Computed values

Q: What does DFT (r2SCAN) give for yttrium orthoniobate (No. 141)?
A: The electron mass (in the ab plane) is 1.2 m_e and the electron mass (along c) is 0.85 m_e.

Q: What does DFT (r2SCAN) give for Ba3B6O11(OH)2 (No. 7)?
A: The electron mass (at 16° from c) is 0.84 m_e, the electron mass (at 16° from the normal to the bc plane) is 0.99 m_e and the electron mass (along b) is 1.1 m_e.

Q: What does DFT (r2SCAN) give for Ga3Al (No. 65) (remark: elastically unstable)?
A: The density is 5.72 g/cm³.

Q: What does r²SCAN+rVV10 give for the 119Sn Mössbauer parameters of Ba2Rh2SnSi (No. 99)?
A: The isomer shift against CaSnO3 or SnO2 (Sn) is 1.88 mm/s, the quadrupole splitting (Sn) is 0.43 mm/s, the field gradient Vzz (Sn) is -5.24 ×10²¹ V/m² and the field gradient's asymmetry (Sn) is 0.00.

Task: estimate the DFT (r2SCAN) result for YCr2Al20 (Fd-3m).
Answer: shear modulus 57.6 GPa, Young's modulus 143 GPa, Poisson ratio 0.24, density 3.29 g/cm³, hydrostatic bulk modulus 93.7 GPa and universal anisotropy index 0.00

Task: estimate the DFT (r2SCAN) result for Ru2GaB2 (No. 139) (remark: metallic, and in good metals electrons carry most of the heat).
Answer: bulk over shear modulus 1.88, longitudinal sound speed 6.95 km/s, transverse sound speed 3.88 km/s, mean sound speed 4.32 km/s, Debye temperature 582 K and minimum lattice thermal conductivity 1.7 W/(m K)

Q: What does DFT (r2SCAN) give for ZrRuPtIn (I-4m2)?
A: The interband ε2 (3 eV) is 17 and the interband ε2 (5 eV) is 12.

Task: estimate the DFT (r2SCAN) result for Ca3Pt2Ga9 (No. 71).
Answer: volume 18.8 Å³ per atom